First-principles data

[r²SCAN] MgAl2O4 in Fd-3m, spinel structure, in tension along [110], other stresses relaxed: minimum eigenvalue of the acoustic tensor at 10% tensile strain = 32.3 GPa, minimum eigenvalue of the acoustic tensor at 15% tensile strain = 10.2 GPa
[r²SCAN] Al3Nb in I4/mmm, no. 139, D0_22, uniaxial-strain loading perpendicular to (001), no lateral relaxation: minimum eigenvalue of the acoustic tensor at 12% tensile strain = 48.7 GPa, minimum eigenvalue of the acoustic tensor at 15% tensile strain = 40.0 GPa
[r²SCAN] TaAl3 in I4/mmm, D022 structure, in tension along [111], other stresses relaxed: minimum eigenvalue of the acoustic tensor at 10% tensile strain = 38.1 GPa, minimum eigenvalue of the acoustic tensor at 12.5% tensile strain = 27.0 GPa
[r²SCAN] PdCu in Pm-3m, no. 221, tensile axis ∥ [111], all other σ_ij = 0 (remark: past the first instability in r2SCAN): minimum eigenvalue of the acoustic tensor at 10% tensile strain = 6.3 GPa, minimum eigenvalue of the acoustic tensor at 15% tensile strain = -0.4 GPa
[r²SCAN] ZnO in P63mc, no. 186, hexagonal wurtzite, stretched by the same strain along both axes in (11-20), thickness unconstrained: minimum acoustic tensor eigenvalue ρv² under 13% biaxial strain = 0.5 GPa